A statistically disordered mixed crystal of MgRh₁.₅Al₀.₅O₄ (Fd-3m) was studied in r²SCAN, where its average first-neighbour Al–O interatomic distance equals 1.93 Å and its average first-neighbour Rh–O interatomic distance equals 2.05 Å.
A random alloy of Fe0.75Pb0.25Pt3 (Pm-3m) was studied in r²SCAN, where its average first-neighbour Fe–Pt interatomic distance equals 2.76 Å and its average first-neighbour Pb–Pt interatomic distance equals 2.86 Å.
Within r2SCAN+U, a statistically disordered mixed crystal of Mg₀.₂₅Ni₀.₇₅Ta₂O₆ (P4₂/mnm) is found to have an average first-neighbour Ni–O interatomic distance of 2.09 Å and an average first-neighbour Mg–O interatomic distance of 2.09 Å.
A statistically disordered mixed crystal of Cr₀.₂₅Si₀.₇₅Se₂ (P2₁/c) was studied in r2SCAN+rVV10, where its average first-neighbour Si–Se interatomic distance equals 2.29 Å and its average first-neighbour Cr–Se interatomic distance equals 2.33 Å.